Calculated properties

Calculations on an O atom (bonded to H and C; donating an H bond to Cl) of intact adsorbed HCOOH on chlorinated m-HfO2(-111) slab with Cl densities of 2.3 nm⁻² (terminal) and 6.9 nm⁻² (bridging) (coverage = 0.76/nm2) with PBEsol ΔSCF on r2SCAN+rVV10 geometries (remark: its lab check passed, but had no case like this) yield an O 1s binding energy (referenced to the vacuum level of the adsorbate-free surface, calibrated to one measured line) of 540.03 eV and an O 1s binding energy shift relative to the substrate peak of 2.97 eV.